{"formula": "a-TiO₂ with an OH site density of 4.1 sites/nm²", "case": "reaction O-[C3H9Si]* + Ti(NMe2)4 → O-Ti(NMe2)3* + [C3H9Si]NMe2 (Ti(NMe2)4 = tetrakis(dimethylamido)titanium) at a full inhibitor layer of (dimethylamino)trimethylsilane (bound by SiMe3(NMe2) + H* → SiC3H9* + C2H7N; 3.4 per nm²), 1.46 nm² cell, gas at 10 Pa", "xc": "transition-state theory on optB88-vdW//r2SCAN+rVV10", "remark": "not checked against measurements; an unconfirmed saddle; one patch of a glass that a learned potential made; with estimated vibrations", "Arrhenius activation energy of the surface reaction starting from the adsorbed state at 250 °C [eV]": 2.37, "log10 of the rate constant from the adsorbed state in s⁻¹ at 250 °C": -15.2, "decadic logarithm of the reverse reaction rate constant, k in s⁻¹, at 250 °C": 1.0, "log10 of the probability of reaction per gas-surface collision at 250 °C": -26.5}
{"formula": "clean (0001) surface of ruthenium", "case": "N atom (bonded to 2 N, and to Ru of the surface) of intact adsorbed benzotriazole, coverage 0.99 per nm²", "xc": "RPBE ΔSCF on r2SCAN+rVV10 geometries", "remark": "not checked against measurements", "core-level N 1s binding-energy shift (relative to N bonded to 2 N in gaseous benzotriazole, after adding the adsorbate-free surface's work function) [eV]": -1.91}
{"formula": "Zr(OH)₄(H₂O)₂ + C₃H₇NO₂ = Zr(C₃H₆NO₂)(OH)₃(H₂O) + 2 H₂O (aqueous)", "case": "ligand, in any protonation state: L-alaninate", "xc": "ωB97M-V/SMD//B3LYP-D4 with no outer waters", "remark": "not checked against measurements, and ωB97M-V/SMD's mean absolute error on binding constants is 8.1 log units", "base-10 logarithm of the equilibrium constant at 25 °C": 6.6, "standard reaction Gibbs energy at 25 °C [kJ mol⁻¹]": -37.9}
{"formula": "niobium pentabromide", "sg": "Pnma", "xc": "RPBE//rev-vdW-DF2", "remark": "not checked against measurements", "ΔEf (from solid Nb and Br₂ gas) [eV/atom]": -0.86}
{"formula": "elementary step HCN* + * → CH* + N* on θ-CuAl₂(001) with Al termination", "xc": "harmonic transition-state theory on RPBE//rev-vdW-DF2", "log10 of the backward rate constant in site⁻¹ s⁻¹ at 300 °C and unit coverages": -8.2, "log10 of the reactive sticking coefficient at 300 °C": -3.1}
{"formula": "reaction Mo(C₂H₄)(CO)₃(g) + e⁻ → Mo(CO)₃⁻(g) + C₂H₄(g)", "xc": "ωB97M-V//ωB97X-D3(BJ)", "remark": "not checked against measurements", "0 K thermochemical limit for the reaction [eV]": 0.17}
{"formula": "β-Si₃N₄(0001) substrate with 6.0 OH sites/nm² and 6.0 NH sites/nm²", "case": "ordered monolayer of the silanetriol C18H40O3Si (O-H* + R-Si(OH)3 → O-Si(OH)2R* + H2O, R = octadecyl), 2 molecules per nm², 1 per cell", "xc": "rev-vdW-DF2", "remark": "this kind of calculation missed its lab check; the silanes aren't cross-linked", "z_max(molecules) − z_max(uncoated surface), excluding H atoms [angstrom]": 10.2}
{"formula": "Nd-substituted polar orthorhombic HfO₂ with Nd on 12.5% of cation sites and 3.12% of the O sites vacant to compensate it", "case": "stress-free, one quasi-random Hf28Nd4O62 cell", "xc": "DFT (PBEsol)", "remark": "not checked against measurements; the polar phase is strongly distorted", "BH [GPa]": 194, "VRH shear modulus [GPa]": 87}
{"formula": "the gas-phase dissociative ionization e⁻ + SnEtCl3 → SnCl3 + C2H5⁺ + 2 e⁻", "xc": "ωB97M-V//ωB97X-D3(BJ)", "remark": "not checked against measurements", "0 K thermochemical limit for the reaction [eV]": 10.77}
{"formula": "an O vacancy in amorphous In-Ga-Zn oxide (In:Ga:Zn = 1:2:1)", "xc": "HISS", "remark": "a learned potential made the glass; not checked against measurements", "σ(Em,min) over sites, single vacancy hop, q = +2 [eV]": 0.43}
{"formula": "dissociation of SiOCl₂ into SiCl₂ and O in the gas phase", "xc": "ωB97M-V//ωB97X-D3(BJ)", "remark": "not checked against measurements", "dissociation energy at 0 K [eV]": 5.35}
{"formula": "CF₃C(O)O* → CF₃CO* + O* on Rh(211)", "xc": "harmonic transition-state theory on optB88-vdW//rev-vdW-DF2", "remark": "the same calculation in rev-vdW-DF2 missed its lab check on barriers", "log10 of the rate constant of the forward reaction in s⁻¹ at 200 °C": -0.7, "log10 of the rate constant of the forward reaction in s⁻¹ at 300 °C": 1.6, "log10 of the rate constant of the forward reaction in s⁻¹ at 400 °C": 3.2, "log10 of the backward rate constant in site⁻¹ s⁻¹ at 300 °C and unit coverages": 3.4}